According to r2SCAN meta-GGA, a nitrogen–oxygen defect pair (Nᵢ–Oᵢ) in diamond cubic Si (charge +1, Cs symmetry, local vibrational mode: the highest of 6) has a vibrational frequency in the harmonic approximation of 1008 cm^-1, a harmonic mode frequency ω (64-site supercell, Brillouin zone sampled at one point) of 1011 cm^-1, a harmonic frequency ω with nitrogen-15 substituted for the defect's nitrogen-14 atom of 980 cm^-1 and a ¹⁸O-labelled mode wavenumber in the harmonic approximation (label replacing the ¹⁶O of the defect) of 1005 cm^-1.
At the HSE06-D3(BJ)//r²SCAN+rVV10 level, the etch step (*Ge)3GeF + F2(g) → (*Ge)2GeF2 + *GeF (F2 breaking the Ge-Ge back bond) on Ge(111) with a single hydrogen atom chemisorbed on each first-layer germanium atom (1.25 nm² surface cell) (remark: its k-points omit Γ, so the gap may be too wide) shows a theoretical thin-slab bandgap (before the etch step, surface states included) of 1.82 eV, a highest occupied level of the slab relative to the vacuum level before reaction of -5.17 eV, a LUMO level of the slab before the etch step (E_vac = 0) of -3.36 eV, a theoretical electronic gap of the thin product slab (surface states included, no gas-phase products present) of 1.95 eV, a highest occupied energy level of the slab relative to vacuum after the reaction step and removal of any gaseous product of -5.41 eV and a bottom of the slab's unoccupied states relative to vacuum at the end of the step, with any evolved gas removed of -3.46 eV.
According to DD-r²SCAN, Au on Si's site in 4H-SiC (P63mc) (on the hexagonal site of Si, net spin 2 μB at charge -1 and 1 μB at charge -2) (remark: such values missed their lab check) has a vertical PL energy, conduction band electron captured by the defect at q = -1 of 0.92 eV, a vertical photoionisation energy for electron release from charge state -2 of 1.46 eV, an Eem for hole capture at q = -2 (vertical, if radiative) of 2.04 eV and an E_opt (vertical), hole photoionization to the valence band from charge -1 of 2.58 eV.
At the ωB97M-V//ωB97X-D3(BJ) level, cleavage of free HCO⁺ into CO and H with the charge retained on the H fragment (remark: not checked against measurements) shows an energy of dissociation at 0 K of 5.87 eV.
At the PBE0-D3(BJ)/SMD//B3LYP-D4 level, HF₂⁻-mediated Al–O bond scission in the Al₂O₃ model cluster AlF₂(H₂O)-OAl(OH)₂(H₂O) in water (extra explicit waters: 3, etchant: 1 M, path: new group binds to the metal first) (remark: this method missed its lab check; the metal has fewer neighbors than in many solids, so may react far more easily than its film; the metal may hold too few waters; ωB97M-V's barriers on metals are below measured ones; forms with a further bridge, which can be much lower, were left out) shows a Gibbs free energy barrier at 25 °C (largest rise from the reactants or any preceding minimum) of 25.0 kJ mol⁻¹ and a log10 k (Eyring, per bond, k in s⁻¹, 25 °C, 1 M etchant) of 8.4.
According to scalar-relativistic r²SCAN, a two-atom system of uncharged S and Fe in free space (lowest state found, positive when the dipole vector (− to +) points toward Fe) has a dipole moment at R = 1.8 Å of 3.95 D.
According to DFT-LDA, an antiparallel bilayer of HfSe2 in AbC CbA stacking (under a vertical pressure of 2 GPa, sites lettered from the bottom, anions in capitals) (remark: not checked against measurements) has a stacking energy (enthalpy) referenced to AbC AcB of 129.58 meV per unit cell and a perpendicular distance between facing atomic planes of neighbouring layers of 3.262 Å.
According to r²SCAN+rVV10, N2 adsorbed on bare α-Al2O3(0001) (coverage 0.73 per nm², intact) has a Bader charge on the adsorbate (net, positive for electron loss) of -0.02 e and a vacuum-level change caused by the adsorbate of -0.34 eV.
At the DD-r²SCAN level, an oxygen vacancy (V(O)) in sinoite (Si₂N₂O) (spin magnetic moments of 0 and 1 μB in charge states 0 and -1, respectively) (remark: from an extrapolated curve; such barriers missed their lab check, and real ones can be far lower) shows a classical activation energy for electron capture at charge 0, from the CC diagram of 0.04 eV.
According to B2GP-PLYP-D3(BJ)//ωB97X-D3(BJ), the gas-phase dissociative ionization e⁻ + Mo(NtBu)2(NH2) → Mo(NtBu)(NH2) + NtBu⁺ (rearranged) + 2 e⁻ (remark: not checked against measurements) has a thermodynamic threshold energy at 0 K of 11.22 eV.
According to rev-vdW-DF2, Co/Si-terminated CoSi₂(110) with adsorbed SiF₂ has a ZPE change on adsorption of 0.06 eV, a Bader charge on the adsorbate (net) of 0.08 e, an adsorbate-induced work function change, one adsorbate per 1.21 nm² of 0.28 eV and a highest harmonic vibrational frequency of the adsorbate of 857 cm^-1.
According to transition-state theory on HSE06-D3(BJ)//r²SCAN+rVV10, the reaction N-H* + Mo(C6H6)2 → N-Mo(C6H6)(C6H6·H)* on β-Si₃N₄(0001) with 6.0 OH/nm² and 6.0 NH/nm² (1.50 nm² periodic slab, gas held at 10 Pa) (remark: r2SCAN+rVV10 missed its lab check on sticking probabilities; a higher saddle may lie on the way; a lower path may exist; from a constrained structure, not a true saddle; its electronic state is in doubt; the path was followed in a higher electronic state; the saddle may be that of another motion; the slab has a lower form; with estimated vibrations) has a log10(k/s⁻¹) from the adsorbed state at 250 °C of -13.2.